Simulation summary

Ca3AlP3 (P63/m) | HSE06 | computed smallest direct band-gap energy Eg,dir: 2.39 eV